DFT results

Calculations on the (1 1 0) surface plane of Ti-Ir-Al compound TiIr4Al5 (space group P4/mmm) (slab thickness = 8.3 Å) with rev-vdW-DF2 (remark: doubtful: it includes the strain energy of another functional's geometry) yield a γ_surf of 2.2 J/m2.

Calculations on the (0 1 0) surface plane of Zr2Ti3Ge4 (zirconium titanium germanide) (space group P21/c) (slab thickness = 10.3 Å) with SevenNet-0 (machine-learned potential) yield a γ_surf of 1.8 J/m2.

Calculations on the (1 1 0) surface plane of ScGa2N3 (scandium gallium nitride) (space group Cmc21) (slab thickness = 9.7 Å) with DFT (r2SCAN) yield a γ_surf of 1.6 J/m2.

With HISS+SOC, we obtain for the (1 1 0) surface plane of chalcopyrite GaAlAs2 (slab thickness = 6.0 Å) (remark: doubtful: it includes the strain energy of another functional's geometry) a γ_surf of 0.9 J/m2.

With HISS, we obtain for the (0 0 1) surface plane of Ni-Au compound NiAu2 (space group C2/m) (slab thickness = 13.4 Å) (remark: doubtful: it includes the strain energy of another functional's geometry) a γ_surf of 0.9 J/m2.

Calculations on the (100) surface of Al4PAs2Sb (space group I-42m) (14.4 Å film) with MACE-MPA-0 (machine-learned potential) yield a γ_surf of 0.9 J/m2.

With DFT (r2SCAN), we obtain for the (0 1 0) surface plane of CaYO4 (calcium yttrium oxide) (space group Cm) (slab thickness = 7.5 Å) a γ_surf of 1.1 J/m2.

Calculations on the (1 0 0) surface plane of Ag3SiTe4 (space group I-42m) (slab thickness = 15.4 Å) with hybrid DFT (HSE06) (remark: doubtful: it includes the strain energy of another functional's geometry) yield a γ_surf of 0.2 J/m2.

With MS0, we obtain for the (0 0 1) surface plane of TaAsTe (space group Immm) (slab thickness = 6.4 Å) (remark: doubtful: it includes the strain energy of another functional's geometry) a γ_surf of 1.2 J/m2.

Calculations on the (1 1 0) surface plane of Hf-Cu compound Hf3Cu (space group P4/mmm) (slab thickness = 4.4 Å) with r²SCAN+rVV10 yield a γ_surf of 2.0 J/m2.

With DFT (PBEsol), we obtain for the (11-20) surface of BaNiGa2 (space group R-3m) (10.4 Å film) a γ_surf of 0.9 J/m2.

With optB86b-vdW, we obtain for the (1 0 0) surface plane of SrBe2N2 (strontium beryllium nitride) (space group I4/mcm) (slab thickness = 11.2 Å) (remark: doubtful: it includes the strain energy of another functional's geometry) a γ_surf of 2.3 J/m2.